Computed values

mono-Cl-terminated Si(100)-(2×1) (one Cl bonded to each dimer atom), etch step Cl(g) → Cl (on its neighbour Si), with the surface's Ge-Si (the named bond) parted (the first reaction of Cl• near the Ge-Si dimer bond of (*Si)2(*SiCl)GeCl; Ge in place of the reacting Si atom), 1.18 nm² supercell; RPBE//r2SCAN+rVV10 (remark: r2SCAN+rVV10 missed its lab check on barriers; another bond may react more easily; its electronic state is in doubt; semilocal DFT tends to lower or remove radicals' barriers; the etchant has already bound at the start; the path was followed in a higher electronic state; the saddle covers only part of the step; the saddle may be that of another motion); E_b,rev: 0.40 eV